rhombohedral ordered InP$_{0.5}$As$_{0.5}$(11-20) surface [R-3m], 7.8 Å film / MS2 (remark: doubtful: the k-mesh, or the interpolation on it, may be too coarse) / density of states within about 0.2 eV of the Fermi energy: 0.393 states/eV per atom
RuCoNi₂Ge₄ [Pm], neutral Co vacancy (V_Co) (site 2 of 2), supercell of 32 atoms / GGA-PBEsol / density of states within about 0.4 eV of the Fermi energy: 0.418 states/eV per atom / total spin moment m$_s$ of the cell: 0.005 μB / highest spin magnetic moment among all atomic sites: 0.003 μB